r2SCAN+rVV10 gives ClF3 on NH2/H-terminated Si(100)-(2×1), one of each per dimer, with the NH2 groups all on one side of the dimer row (coverage 0.85 per nm², reacted: split into Cl (on Si) and 3 × F (on Si), 3 Cl-F bonds opened) (remark: not checked against measurements; other products may be lower) an energy of reactive adsorption from the gas phase, negative for exothermic adsorption of -11.19 eV.
r2SCAN+rVV10 gives ZnMe2 adsorbed on Ru(0001), with a quarter layer of O in hcp hollows (2×2) (coverage 0.99 per nm², reacted: split into ZnCH3 (on Ru) and CH3 (on Ru), 1 Zn-C bond opened) (remark: not checked against measurements; other products may be lower) an energy of reactive adsorption from the gas phase, negative for exothermic adsorption of -1.84 eV.
ωB97M-V//r2SCAN+rVV10 gives MeSO3H adsorbed on dried amorphous SiO2, with strained, exposed Si and 1.4 free OH per nm² (coverage 0.69 per nm², reacted: split into CH3SO3 (on Si) and H (on O), 1 O-H bond opened) (remark: the same calculation in r2SCAN+rVV10 missed its lab check; one small patch, and a learned potential made the glass; the surface is metastable, as it has a lower form; other products may be lower) an energy of reactive adsorption from the gas phase, negative for exothermic adsorption of -3.05 eV.
rev-vdW-DF2//r2SCAN+rVV10 gives NH2 adsorbed on OH-terminated amorphous HfO2 (6.7 OH nm⁻²) (coverage 0.84 per nm², reacted: NH3 (with H from the surface, on Hf)) (remark: not checked against measurements; one small patch, and a learned potential made the glass; other products may be lower) an energy of reactive adsorption from the gas phase, negative for exothermic adsorption of -1.25 eV.